Calculated properties

SnGeO4 in Cmmm, Al substituting for Sn, 25% Al; HSE (remark: doubtful); total spin moment ms of the cell: 1 Bohr magnetons
LiAlSi₂O₆ in C222, orthorhombic, Hg atom occupying an Al lattice site, substituted fraction x = 1/4; GGA-PBEsol; total spin moment ms of the cell: 0.999 Bohr magnetons; highest spin moment of any atom: 0.184 Bohr magnetons
ZnCN2 in C2, Ga substituting for C, 1 in 8; mBEEF; total spin moment ms of the cell: 1 Bohr magnetons; highest spin moment of any atom: 0.587 Bohr magnetons
YAlN₂ in Pna2₁, orthorhombic, Pb atom occupying an Y lattice site, substituted fraction x = 1/8; DFT-LDA; total spin moment ms of the cell: 0.921 Bohr magnetons; highest spin moment of any atom: 0.163 Bohr magnetons
wattersite (CrHg₅O₆), Ag atom occupying a Hg lattice site (site 1 of 3), substituted fraction x = 1/10; PBEsol+SOC; total spin moment ms of the cell: 0.994 Bohr magnetons; highest spin moment of any atom: 0.375 Bohr magnetons; maximum absolute local orbital moment: 0.042 Bohr magnetons
Al₆As₅Sb in Pm, monoclinic, neutral Al-site vacancy (site 2 of 6), supercell of 24 atoms; r²SCAN (remark: doubtful: the moment doesn't fit the electron count, so bands are partly filled on this k-mesh); total spin moment ms of the cell: 0.653 Bohr magnetons; highest spin moment of any atom: 0.084 Bohr magnetons
Cu2CdSnTe4 in I-42m, Ti substituting for Cd, 1 in 4; vdW-DF2 (remark: doubtful); total spin moment ms of the cell: 0.452 Bohr magnetons; highest spin moment of any atom: 0.378 Bohr magnetons
ZnCrPO₅ in P-1, triclinic, neutral O-site vacancy (site 1 of 3), supercell of 32 atoms; r2SCAN+rVV10; total spin moment ms of the cell: 0.000 Bohr magnetons; highest spin moment of any atom: 2.561 Bohr magnetons